| crystal | symmetry | experiment | theory | result |
|---|---|---|---|---|
| LiMg3Au4Ge4 | P-43m | - | r²SCAN | average volume per atom 19.4 Å^3/atom |
| KAgBr2 | R-3m | - | optB86b-vdW | ρ 4.45 g/cm^3; ΔE vs. competing phases 33 meV per atom |
| hexagonal GaTe | P63/mmc | GaTe (monoclinic, C2/m): density = 5.44 g/cm³ | r2SCAN+D4 | ρ 5.34 g/cm^3; ΔE vs. competing phases -85 meV per atom |
| SrNb2O5 | I41/amd | - | PBEsol | ρ 5.98 g/cm^3; total DOS at the Fermi energy 0.26 per eV per atom |
| KIO$_{2}$F$_{2}$ | P2$_{1}$ | - | r2SCAN+rVV10 | ρ 3.93 g/cm^3; ΔE vs. competing phases 11 meV per atom; cohesive energy 3.23 eV/atom |
| GaSc$_{2}$CaC | P4/mmm | - | r²SCAN | average volume per atom 19.9 Å^3/atom |
| Sc2Cr4InGa | R-3m | - | HSE06 | theoretical band gap 0.91 eV |
| PdSr$_{2}$C$_{3}$ | P2/m | - | r²SCAN | ρ 5.20 g/cm^3; cohesive energy 5.28 eV/atom; total DOS at the Fermi energy 0.157 per eV per atom |